tetragonal PaMn2BiO8 [I-4m2] was studied in r²SCAN+U, where its mean electron mass equals 9.70 m_e.

monoclinic PuNp2Li3Se6 [C2/m] was studied in r²SCAN, where its mean electron mass equals 7.30 m_e.

FeIn2Cl8 [C2/m] was studied in r²SCAN+U+rVV10, where its mean electron mass equals 0.75 m_e.

Within r²SCAN+rVV10, orthorhombic ordered CdTe0.75S0.25 [Pmn21] is found to have a mean electron mass of 0.12 m_e.

Within r²SCAN+rVV10, trigonal RuTlLiCl6 [P312] is found to have a mean electron mass of 41.00 m_e.

Within r²SCAN, Na3ZrF7 [Cm] is found to have a mean electron mass of 36.00 m_e.

RbRhS2 [R-3m] was studied in r²SCAN, where its mean electron mass equals 0.45 m_e.

cubic MnZnCs2Cl6 [Fm-3m] was studied in r²SCAN+U+rVV10, where its mean electron mass equals 0.34 m_e.

Within r²SCAN, KNaO [P4/nmm] is found to have a mean electron mass of 0.39 m_e.

monoclinic TlOH [P21] was studied in r²SCAN+rVV10, where its mean electron mass equals 0.40 m_e.

Within r²SCAN+U, trigonal MnCdTeO6 [P-31c] is found to have a mean electron mass of 2.50 m_e.

Within r²SCAN, AgInCr2O8·2H2O [P-1] is found to have a mean electron mass of 3.50 m_e.

monoclinic PtBiSr2O6 [C2/m] was studied in r²SCAN, where its mean electron mass equals 12.00 m_e.

Within r²SCAN+rVV10, orthorhombic Bi2MgSrBa [Cmc21] is found to have a mean electron mass of 0.29 m_e.

orthorhombic TiSrH5 [Pnma] was studied in r²SCAN, where its mean electron mass equals 6.50 m_e.

Within r²SCAN+rVV10, trigonal AlAgTl2Cl6 [P-3m1] is found to have a mean electron mass of 0.71 m_e.

β-TiBr3 was studied in r²SCAN+U+rVV10, where its mean electron mass equals 6.90 m_e.

(C6H6O2)(C10H2N4) [P-1] was studied in r²SCAN+rVV10, where its mean electron mass equals 2.20 m_e.

Within HSE06, monoclinic Ir2Bi5O12 [C2/m] is found to have a mean electron mass of 1.10 m_e.

Within r²SCAN+rVV10, triclinic C14H10O4Sn [P-1] is found to have a mean electron mass of 5.40 m_e.

Within r²SCAN+rVV10, monoclinic VCs2Te2S [C2/m] is found to have a mean electron mass of 2.10 m_e.

tetragonal Ba2H2BrCl [P4mm] was studied in r²SCAN, where its mean electron mass equals 0.55 m_e.

Within r²SCAN, hexagonal Al2Se3O9 [P63/m] is found to have a mean electron mass of 1.80 m_e.

Within r²SCAN+rVV10, Ruddlesden–Popper SnCs2I2Cl2 [I4/mmm] is found to have a mean electron mass of 0.36 m_e.